* K$_2$NbBrCl$_6$ in P1: DFT-HSE06 computed E$_g$^dir 1.66 eV, computed band gap with SOC 1.58 eV
* Ca$_4$Cu$_3$Si in Pmm2: DFT-r2SCAN DOS at E$_F$ 0.50 per eV per atom